Calculated properties

Crystal, Symmetry, System, Theory, Remark, Result
amorphous In-Zn oxide (In:Zn = 1:3), -, "O atom (bonded to 1 In and 3 Zn; 3.28 Å from the defect) (the lower in shift of 2 such) at an O vacancy holding one H (charge -1; as H on metal; the missing O was bonded to 4 Zn; nearest metals Zn at 1.3 Å, Zn at 1.7 Å, Zn at 1.7 Å, Zn at 2.8 Å and In at 3.3 Å)", r2SCAN, "not checked against measurements; a learned potential made the glass; it may ionize in a larger cell; metals trap two of the electrons, and in HSE06 such forms are almost never as stable as charge +1; includes a lasting rearrangement of the glass; without the cell's charged background, about 0.2 eV higher per unit of positive charge; with the core hole its sign may differ", initial-state chemical shift of the O 1s binding energy from its mean in the defect-free film -0.46 eV; defect-induced initial-state shift in the O 1s binding energy of the same atom -0.08 eV
the reaction NH3* + Cl* → NH2* + HCl* on Si-terminated C54-TiSi2(111), -, -, rev-vdW-DF2, not checked against measurements, reaction energy at infinite separation of the adsorbed species 0.71 eV
Rh (rhodium), "Fm3̄m, #225", Ti_Rh, PBEsol, this method missed its lab check, Ω_rel 1.0 Å³; slope of the defect formation energy versus biaxial strain in the (111) plane (tensile positive) -28 meV/%; strain derivative of the defect formation energy under uniaxial tension along [100] -7 meV/%
"methylated a-SiO₂ slab modeling SiOCH, bearing 2.8 Si-CH₃ groups and 1.4 OH groups per nm²", -, "reaction HCOOH → CH2O2(CH3)* (in which the surface's Si-C bond parts, with what it took from the surface in brackets), supercell area of 1.45 nm²", ωB97M-V//r2SCAN+rVV10, not checked against measurements; one patch of a glass that a learned potential made; the slab may have a lower form, E(adsorbed products) − E(separated reactants) -1.19 eV
gaseous VI3, -, name: vanadium triiodide, binary-encounter-Bethe (BEB) theory on Hartree-Fock orbitals with an ωB97M-V threshold, not checked against measurements; its ionization threshold is unsure; Hartree-Fock's electronic state may differ from DFT's, Maxwellian-averaged ionization rate coefficient at an electron temperature of 2 eV 8.2e-16 m³/s; Maxwellian-averaged ionization rate coefficient at an electron temperature of 3 eV 6.2e-15 m³/s; Maxwellian-averaged ionization rate coefficient at an electron temperature of 5 eV 3.6e-14 m³/s; Maxwellian-averaged ionization rate coefficient at an electron temperature of 10 eV 1.6e-13 m³/s
bare Au(111), -, "ordered monolayer of the phosphonic acid C6H7O3P (R-PO(OH)2 → RPO3H* + ½ H2, R = phenyl), 3.92 molecules per nm², 2 per cell", rev-vdW-DF2, this kind of calculation missed its lab check; without the herringbone reconstruction, "monolayer height, measured from the uncoated surface's highest atom to the molecules' highest atom with H omitted 7.3 angstrom"
hydroxylated monoclinic HfO₂(1̄11) slab carrying 2.3 bridging and 2.3 terminal OH groups per square nanometer, -, "band of the antisymmetric Hf-O stretch of O bonded to three Hf (mixed with the bend of OH bonded to two Hf; skeletal bend at Hf bonded to seven O; one mode per cell) at the reacting site after the step O-HfCl3* + H2O → O-HfCl2(OH)* + HCl (earlier: HfCl4 binds at O-H and loses Cl as HCl), simulation cell of 1.3 nm²", r2SCAN+rVV10, such values missed their lab check in r2SCAN+rVV10; the product may have lower forms, ω_harm 711 cm^-1
initially unpassivated RuAl(110) with bromine adsorbed to an areal density of 8.0 atoms/nm², -, cell area 1.00 nm², r2SCAN+rVV10, r2SCAN+rVV10's magnetism here may be an artefact, broken backbonds per supercell 0.0